Task: estimate the r2SCAN result for EuIr2Al2 [P4/nmm].
Answer: mass per unit volume 10.66 g/cm3, energy relative to competing phases -1 meV atom⁻¹, cohesive energy 5.60 eV/atom and N(EF) 0.66 per eV per atom

Q: What does r2SCAN give for monoclinic FeMnSi2 [P21, no. 4]?
A: The mass per unit volume is 6.11 g/cm3, the energy relative to competing phases is 37 meV atom⁻¹, the cohesive energy is 4.60 eV/atom and the N(EF) is 0.50 per eV per atom.

Q: What does r2SCAN give for LaRhHg [Cmcm]?
A: The mass per unit volume is 10.40 g/cm3, the energy relative to competing phases is -22 meV atom⁻¹, the cohesive energy is 3.97 eV/atom and the N(EF) is 0.50 per eV per atom.

Q: What does r2SCAN+U give for monoclinic V4Zn2O9 [C2/c, no. 15]?
A: The mass per unit volume is 5.13 g/cm3 and the energy relative to competing phases is 42 meV atom⁻¹.

Q: What does r2SCAN+rVV10 give for tetragonal InFe2AgTe4 [I-42m, no. 121]?
A: The mass per unit volume is 5.78 g/cm3, the energy relative to competing phases is 95 meV atom⁻¹ and the cohesive energy is 3.33 eV/atom.

Q: What does r2SCAN give for hexagonal Ir3DyB2 [P6/mmm, no. 191]?
A: The mass per unit volume is 15.81 g/cm3, the energy relative to competing phases is 5 meV atom⁻¹ and the N(EF) is 0.28 per eV per atom.

In experiments on GaCd2AgS4 (Pmn21), the density is 4.726 g/cm³ (orthorhombic, X-ray density).
Q: What does r2SCAN+rVV10 give for wurtz-stannite GaCd2AgS4?
A: The mass per unit volume is 4.76 g/cm3, the energy relative to competing phases is 0 meV atom⁻¹ and the cohesive energy is 3.34 eV/atom.

Experimentally, NH4FeS2O8 (hexagonal, P321) has a density of 2.49 g/cm³ (295 K).
Q: What does r2SCAN+U+rVV10 give for rhombohedral NH4FeS2O8 [R3, no. 146]?
A: The mass per unit volume is 2.80 g/cm3 and the energy relative to competing phases is -23 meV atom⁻¹.

Task: estimate the r2SCAN+rVV10 result for chalcopyrite BeSiP2.
Answer: mass per unit volume 2.48 g/cm3, energy relative to competing phases -153 meV atom⁻¹ and cohesive energy 4.40 eV/atom

Task: estimate the r2SCAN result for orthorhombic potassium difluorodioxoiodate [Pca21, no. 29].
Answer: mass per unit volume 3.74 g/cm3, energy relative to competing phases -41 meV atom⁻¹ and cohesive energy 3.14 eV/atom

Q: What does r2SCAN give for monoclinic BaMo2O9Se [P21, no. 4]?
A: The mass per unit volume is 4.94 g/cm3, the energy relative to competing phases is 11 meV atom⁻¹ and the cohesive energy is 5.24 eV/atom.

Task: estimate the r2SCAN result for orthorhombic CdBa [Cmcm, no. 63] (nonmagnetic calculation).
Answer: mass per unit volume 5.16 g/cm3, cohesive energy 1.87 eV/atom and N(EF) 0.828 per eV per atom